Simulation summary

crystal & symmetry & system & functional & remark & net p-electron spin within the atom's projector augmented-wave sphere [electrons] \\
\hline
monoclinic ZrO2 & P21/c & Ca on Zr's site, charge -1, spin 1/2, about C1 symmetry, nucleus: O with 3 Zr at 2.04 to 2.18 Å, 2.75 Å from the atom with the most spin & HSE06 & this charge is never the stable one & 0.047 \\
beta-Si₃N₄ & - & palladium replacing silicon, charge -2, spin 1, about Cs symmetry, nucleus: N with 3 Si at 1.73 to 1.77 Å, 3.11 Å from the atom with the most spin & HSE06 & - & 0.012 \\
wurtzite AlN & - & technetium replacing aluminum, charge -1, spin 5/2, about C3v symmetry, nucleus: N with 3 Al at 1.83 to 1.84 Å and 1 Tc at 2.15 Å, 2.15 Å from the atom with the most spin, mean of 3 alike & HSE06 & - & 0.073 \\
tetragonal SrTiO₃ & - & mercury replacing titanium, charge -1, spin 1/2, about C1 symmetry, nucleus: O with 1 Ti at 1.76 Å, 1 Hg at 2.26 Å and 3 Sr at 2.48 to 2.88 Å, 2.26 Å from the atom with the most spin & HSE06 & this charge is never the stable one; some of the distortion may be the host's own & -0.004 \\
m-HfO₂ & - & barium replacing hafnium neighboring carbon replacing oxygen, charge +1, spin 1/2, on the O site with 3 Hf at a mean 2.08 Å, about C1 symmetry, nucleus: O with 4 Hf at 2.09 to 2.25 Å, 2.62 Å from the atom with the most spin & HSE06 & this charge is never the stable one & 0.013 \\
rock-salt MgO & - & fluorine replacing oxygen neighboring scandium replacing magnesium, charge 0, spin 1, about Cs symmetry, nucleus: O with 6 Mg at 2.10 to 2.13 Å, 4.56 Å from the atom with the most spin, mean of 2 alike & HSE06 & the ground state is unsure & 0.004 \\
rutile (TiO₂) & - & gallium replacing titanium neighboring a vacancy on the oxygen sublattice, charge 0, spin 1/2, about C1 symmetry, nucleus: O with 3 Ti at 1.84 to 2.02 Å, 2.02 Å from the atom with the most spin & HSE06 & the defect's images may have set the spin's place & -0.009 \\
wurtzite ZnO & P6₃mc & platinum replacing zinc, charge -1, spin 1/2, about Cs symmetry, nucleus: O with 4 Zn at 1.94 to 1.99 Å, 3.18 Å from the atom with the most spin & HSE06 & - & 0.008 \\
monoclinic Ga₂O₃ & - & magnesium replacing gallium neighboring zinc replacing gallium, charge 0, spin 1, on the Ga site with 4 O at a mean 1.84 Å and the Ga site with 6 O at a mean 2.00 Å, about C1 symmetry, nucleus: O with 3 Ga at 1.87 to 2.00 Å, 3.97 Å from the atom with the most spin & HSE06 & the ground state is unsure & 0.182 \\
hexagonal La2O3 & P-3m1 & Zr on La's site next to interstitial O, charge +2, spin 1/2, about C1 symmetry, nucleus: O with 4 La at 2.37 to 2.40 Å, 2.76 Å from the atom with the most spin & HSE06 & - & 0.031 \\
hafnon (HfSiO₄) & - & fluorine replacing oxygen neighboring a hydrogen interstitial defect, charge +1, spin 1/2, about C1 symmetry, nucleus: O with 1 Si at 1.60 Å and 2 Hf at 2.20 to 2.24 Å, 2.61 Å from the atom with the most spin & HSE06 & this charge is never the stable one & 0.016 \\
alpha-quartz SiO₂ & P3₂21 & boron replacing silicon neighboring a potassium interstitial defect, charge +1, spin 1/2, about C1 symmetry, nucleus: O with 2 Si at 1.60 to 1.62 Å, 2.48 Å from the atom with the most spin & HSE06 & - & 0.053 \\